When interstitial H near the interface of orthorhombic Hf0.5Zr0.5O2(100) on amorphous Al2O3 (1.4 Å into the orthorhombic Hf0.5Zr0.5O2 from interface 1, bonded to 1 O + 1 Zr at charge +1, bonded to 2 Hf + 1 Zr at charge -2, Fermi level at the VBM of orthorhombic Hf0.5Zr0.5O2, against H2 molecules) is calculated with HISS (remark: one site in one model; not checked against measurements), the defect formation energy E$_{f}$ for q = +1 is -3.60 eV, the defect formation energy E$_{f}$ for q = -1 is 5.77 eV and the defect formation energy E$_{f}$ for q = -2 is 12.46 eV.
We ran ωB97M-V/SMD//B3LYP-D4 on the aqueous cleavage of the Si-O bond of Si(OH)-O at a corner of the cube Si8O12, whose other corners bear H (a cluster model of SiO2) by acid hydrolysis with H3O⁺ (1 M etchant, 3 more waters treated explicitly, associative channel) (remark: this method missed its lab check; probably too high, as the hydronium must stay beside the bond) and found that its gas-phase electronic contribution to the activation free energy at 25 °C is 2.5 kJ mol⁻¹, its implicit-solvent correction to the activation free energy at 25 °C is 37.5 kJ mol⁻¹, its ZPE contribution to ΔG‡ at 25 °C is 4.0 kJ mol⁻¹, its thermal enthalpy contribution to the Gibbs free energy of activation at 25 °C is 0.6 kJ mol⁻¹ and its −TΔS‡ at 25 °C is 53.6 kJ mol⁻¹.
We ran HSE on the Li-Si pair (Li$_{Ga}$–Si$_{Ga}$) in monoclinic gallium oxide (global-minimum configuration found for each charge state) (remark: not checked against measurements) and found that its relaxation volume in charge state -1 with the Fermi level at the valence band maximum is -1.4 Å³, its ΔV$_{rel}$ (q = -1, E$_{F}$ = E$_{C}$) is -8.8 Å³, its strain derivative of the defect formation energy, dE_f/dε, for biaxial tension in the (001) plane, q = -1, E$_{F}$ at the VBM is 7 meV/% and its ∂E$_{form}$/∂ε for [100] uniaxial loading with free lateral relaxation, tensile strain positive, charge -1, Fermi energy at the VBM is -10 meV/%.
We ran r²SCAN on an O atom (bonded to 2 Ga and 1 Zn; 2.97 Å from the defect) at an O vacancy (charge 0; the missing O was bonded to 2 Ga and 1 Zn; nearest metals Ga at 1.6 Å, Ga at 1.8 Å, Zn at 2.5 Å, Zn at 3.0 Å and Zn at 3.4 Å) in amorphous oxide of Ga and Zn in the atomic ratio 1:5 (remark: such values missed their lab check; a learned potential made the glass) and found that its ¹⁷O C_Q is -3.50 MHz and its quadrupolar asymmetry is 0.40.
When the reaction CH3OH* → CH3* + OH* on Ru(0001) precovered with 1.9 (Cp) per nm² (1.59 nm² cell) is calculated with rev-vdW-DF2, the TS C···O distance (bond cleavage) is 2.08 Å, the modulus of the imaginary harmonic frequency of the transition structure on a rigid slab is 473 1/cm, the transition-state net Bader charge of the adsorbate is -0.38 e and the ZPE correction to the forward barrier is -0.18 eV.
When the etch step (*Ge)(*GeH)Ge(OH)2 + H2O(g) + H2O(g) → (*Ge)Ge(OH)3 + *GeH2 + H2O(g) (H2O breaking the Ge-Ge chain bond, with a second H2O as the proton's relay; once the site has reacted with 1 H2O) on Ge(110), with one H on each top Ge atom (1.36 nm² cell) is calculated with r2SCAN+rVV10 (remark: the saddle covers only a later part of the step), the ν$_{imag}$(TS) (lower bound) is 328 1/cm.
When a substitutional Rh impurity at the Al site in alpha-alumina (charge +1, spin 1/2, about C1 symmetry, nucleus: O with 3 Al at 1.89 to 2.05 Å and 1 Rh at 1.98 Å, 1.98 Å from the atom with the most spin, mean of 2 alike) is calculated with r2SCAN on HSE06 geometries (remark: in a test radical the isotropic part was over 25% off the all-electron value), the ¹⁷O isotropic hyperfine coupling constant is -3.03 MHz and the uniaxial hyperfine constant b of the oxygen-17 nucleus (A∥ = a + 2b) is -5.06 MHz.
When monolayer SnSe2 on a polar monolayer of α-In2Se3-type Al2Se3 (1×1 on 1×1 cells, the polar layer strained to fit, the polar layer's dipole towards SnSe2, which lies on its fourfold side) is calculated with r2SCAN+rVV10 (remark: not checked against measurements; rough, as the gap is nearly or fully closed), the binding energy per area between adjacent layers is 15.26 meV/Å^2, the van der Waals gap (distance between facing atomic planes) is 3.240 Å, the electrostatic potential jump across the slab, top minus bottom vacuum is 1.740 V and the net electron transfer from the polar layer into SnSe$_{2}$ is 4.36 ×10¹² cm⁻².
When the Hf-O pair (Hf$_{Si}$–O$_{i}$) in beta-silicon nitride (spin state with total moment 1 μB for defect charge -1 and 0 μB for defect charge -2, metastable form of the defect at charge -1) is calculated with DD-r2SCAN (remark: one charge is never the lowest (negative U); such values missed their lab check), the E$_{em}$ for electron capture at q = -1 (vertical, if radiative) is 3.42 eV, the Franck-Condon photoionization energy for electron release from charge -2 is 5.39 eV, the vertical emission energy for radiative hole capture at charge state -2 is 1.56 eV and the vertical photoionization energy for hole emission from charge state -1 is 3.53 eV.
When the reaction Ga(C2H5)3(g) → Ga(C2H5)2* + C2H5* (dissociative adsorption) at two atoms of one trimer (bare As and bare As) on bare GaAs(111)B-(2×2) (1.66 nm² simulation cell) is calculated with r2SCAN+rVV10 (remark: not checked against measurements; other bonds change too), the ΔE$_{rxn}$ from the separated reactants to the product is -0.24 eV.
When an unsupported (01$\bar{1}$1) film of hexagonal (P-3m1) La$_{2}$O$_{3}$, 6 cation layers thick (each face with 3 O swapped for 2 F apiece per 55 Å² cell, 2 × 1 lateral supercell, indexing cell 3.9 × 3.9 × 6.1 Å) is calculated with r2SCAN+rVV10 (remark: not checked against measurements; the k-mesh can miss a band edge), the ionisation energy I (mean of top and bottom faces) is 6.55 eV, the EA (average of both surfaces) is 2.27 eV and the calculated band gap (counting any surface states) is 4.28 eV.
We ran r2SCAN on HSE06 geometries on the Y-H pair (Y$_{Zr}$–H$_{i}$) in HZO (HfZrO$_{4}$) in Pc (polar orthorhombic phase, Hf and Zr in alternate (001) planes, charge +1, spin 1/2, about C1 symmetry, nucleus: Y with 8 O at 2.14 to 3.02 Å and 1 H at 2.74 Å, part of the defect, 2.4 Å from the atom with the most spin) (remark: a lower, rearranged state exists; the isotropic part lacks core polarization) and found that its isotropic HFCC of ⁸⁹Y is 1.11 MHz and its ⁸⁹Y uniaxial hyperfine constant (A∥ − a$_{iso}$)/2 is -0.56 MHz.
We ran PBEsol on HSE06 geometries on the Ge-S pair (Ge$_{Al}$–S$_{N}$) in wurtzite aluminum nitride (charge +1, spin 1/2, about Cs symmetry, nucleus: Al with 4 N at 1.89 to 1.90 Å, 3.33 Å from the atom with the most spin) (remark: this charge is never the stable one; the isotropic part lacks core polarization) and found that its isotropic component of the aluminum-27 hyperfine interaction is 38.0 MHz and its ²⁷Al anisotropic hyperfine constant b (A∥ = a + 2b) is 2.39 MHz.
When the aqueous conversion of [Zr(C2H4NO2)(OH)2(H2O)3]⁺ (pentagonal bipyramidal, singlet, ligand bound by 1 amine N and 1 carboxyl O) to [Zr(C2H5NO2)(OH)3(H2O)]⁺ (octahedral, singlet, ligand bound by 2 carboxyl O, protonated at amine N) (balanced by liquid water; ligand, in any protonation state: glycinate) is calculated with r2SCAN-D4/SMD//B3LYP-D4 with no outer waters (remark: not checked against measurements), the ΔG° at 25 °C is 0.8 kJ mol⁻¹.
When a substitutional Br impurity at the P site in Ga$_{3}$AlP$_{4}$ in P$\bar{4}$3m (alloy with ordered site occupancies) is calculated with r²SCAN, the Bader charge of the Br atom in charge state +2 is -0.66 e, the Bader charge of the Br atom in charge state +1 is -0.71 e and the Bader charge of the Br atom in charge state 0 is -0.74 e.
When an O atom (neighbours Ga at 1.90 Å (which has 5 O), Zn at 1.91 Å (3 O), Zn at 2.08 Å (5 O), In at 2.63 Å (7 O); 2.97 Å from the defect) at interstitial H (charge -1; as H on metal; nearest metals Zn at 1.6 Å, Zn at 1.8 Å, Ga at 2.5 Å, Zn at 3.1 Å and In at 3.2 Å) in non-crystalline In–Ga–Zn oxide with [In]:[Ga]:[Zn] = 1:3:6 is calculated with r²SCAN (remark: such values missed their lab check; a learned potential made the glass; usually not the lowest form at this charge), the ¹⁷O C_Q is -4.20 MHz and the quadrupolar asymmetry is 0.81.